{"formula": "Mg2Zn2S3Se", "sg": "P3m1, #156", "xc": "DFT-LDA", "calculated minimum direct energy gap [eV]": 1.899}
{"formula": "RbTlGeCl5Br", "sg": "Imm2, #44", "xc": "hybrid DFT (HSE06)", "calculated minimum direct energy gap [eV]": 2.854}
{"formula": "MgCd2S2Se", "sg": "I-4m2, #119", "case": "under biaxial strain of +2.4% in the (001) plane, other dimensions fixed", "xc": "r2SCAN0", "calculated minimum direct energy gap [eV]": 3.211}
{"formula": "half-Heusler TaIrGe", "xc": "MS2", "calculated minimum direct energy gap [eV]": 1.647}
{"formula": "CaB2SiO6", "sg": "R-3", "case": "+1% biaxial strain in the (11-20) plane", "xc": "mBJ", "calculated minimum direct energy gap [eV]": 8.241}
{"formula": "CoPSe", "sg": "Pmn21", "xc": "HISS", "remark": "doubtful", "calculated minimum direct energy gap [eV]": 2.208}
{"formula": "GaAl2As3", "sg": "Cmc21", "case": "on the lattice of GaAl2P3", "xc": "hybrid DFT (HSE06)", "calculated minimum direct energy gap [eV]": 2.305}
{"formula": "BaBiBO4", "sg": "C2/m, #12", "xc": "hybrid DFT (HSE06)", "calculated minimum direct energy gap [eV]": 4.631}
{"formula": "BiSCl", "sg": "P2_1/m, #11", "xc": "DFT-LDA", "calculated minimum direct energy gap [eV]": 1.758, "measured": "BiSCl (SbSI type, Pnma): band gap = 1.89 eV"}
{"formula": "Rb3Ag2I5", "sg": "Immm, #71", "xc": "hybrid DFT (HSE06)", "calculated minimum direct energy gap [eV]": 3.521}
{"formula": "Al2O3", "sg": "P63/mmc", "xc": "hybrid DFT (HSE06)", "calculated minimum direct energy gap [eV]": 6.237, "measured": "Al2O3 (corundum, R-3c): band gap = 9.1 eV (300 K, normal-incidence specular reflectance)"}
{"formula": "Al4TeSeS2", "sg": "R3m, #160", "case": "under 4 GPa", "xc": "HSE06+D3(BJ)", "calculated minimum direct energy gap [eV]": 2.096}